Sr3As2P (P-62m)
functional: HSE06
mean electron effective mass: 0.20 electron masses

InAl5N4As2 (R3), +2.4% equibiaxial strain in (0001)
functional: PET-OMAD-S (machine-learned potential)
energy relative to the unstrained cell: 12.64 meV/atom
mean in-plane stress, positive in tension: 5.262 GPa

CaScSe2 (P4/mmm)
functional: MACE-MPA-0 (machine-learned potential)
lowest optical phonon at the zone centre (negative if imaginary): 84.62 cm⁻¹

wurtzite cadmium sulfide, uniaxially strained by +1.5% along [1-100]
functional: SCAN0
calculated band gap: 2.98 eV
lab value: unstrained CdS (wurtzite, P63mc): band gap 2.41 eV (direct)

In2Ga (C2/m)
functional: SG4
formation energy: 0.02 eV per atom

MgZrCo (Cmcm), at 3 GPa
functional: r²SCAN
lowest optical phonon at the zone centre (negative if imaginary): 98.08 cm⁻¹

Ca2Zn5O7 (R3m)
functional: PBEsol
remark: without LO-TO splitting
highest zone-center phonon frequency: 621 cm⁻¹

Cd2Hg3SSe4 (R3m)
functional: Stillinger-Weber (force field)
shear modulus (Hill average): 24.61 GPa
Young's modulus (Hill average): 64.15 GPa
elastic constant C11: 89.69 GPa
elastic constant C12: 37.32 GPa
elastic constant C13: 35.15 GPa
elastic constant C33: 93.78 GPa

Pd3In2Ge (P6/mmm)
functional: MACE-MPA-0 (machine-learned potential)
formation energy: -0.35 eV per atom

GaIn4As3N2 (Imm2)
functional: PET-OMat-S (machine-learned potential)
formation energy: -0.06 eV per atom

Ta3WV4Ge4 (I4mm)
functional: MACE-MPA-0 (machine-learned potential)
volume: 14.9 Å³ per atom

Rb2K2OBr2 (I4/mmm)
functional: MACE-MPA-0 (machine-learned potential)
bulk modulus: 15 GPa

HfTi3Rh4As4 (P-43m)
functional: PBEsol
remark: doubtful
static dielectric constant: 25.5

MgAs2O6 (P-31m)
functional: r²SCAN
remark: without LO-TO splitting
highest zone-center phonon frequency: 753 cm⁻¹

Ga5P4Sb (R3m), at 6 GPa
functional: HSE06
calculated smallest direct gap: 0.728 eV

silver aluminum sulfide (AgAlS2) (P3m1)
functional: HSE06
remark: doubtful: it includes the strain energy of another functional's geometry
formation energy: -0.81 eV per atom

silver carbonate (Ag2CO3) (P21/m), at 7.5 GPa
functional: HSE06
calculated smallest direct gap: 2.821 eV

SnGeSi4 (P3m1)
functional: PET-OMAD-S (machine-learned potential)
formation energy: 0.09 eV per atom

YZrTi2P2 (I4mm), on the lattice of ScZrTi2P2
functional: r²SCAN
remark: without LO-TO splitting
highest zone-center phonon frequency: 374 cm⁻¹

Ga2AsSb (Cm), +1.5% uniaxial strain along [100]
functional: PET-OMat-S (machine-learned potential)
remark: without LO-TO splitting
highest zone-center phonon frequency: 235 cm⁻¹

LiMgAs (F-43m)
functional: SCAN0
calculated band gap: 2.87 eV

BeHg3S2Te2 (R3m)
functional: PBEsol
lowest optical phonon at the zone centre (negative if imaginary): 14.25 cm⁻¹

BaZn (R-3m)
functional: PBEsol
density of states within about 0.4 eV of the Fermi level: 0.998 states/eV per atom
Drude plasma energy (mean over directions): 2.675 eV
Drude plasma energy (in the basal plane): 3.037 eV
Drude plasma energy (along c): 1.738 eV
resistivity times mean free path, ρλ (mean over directions): 30.99 10⁻¹⁶ Ω m²
resistivity times mean free path, ρλ (in the basal plane): 24.30 10⁻¹⁶ Ω m²

HfSi2GeO8 (Cmm2)
functional: PET-OMat-S (machine-learned potential)
bulk modulus: 227 GPa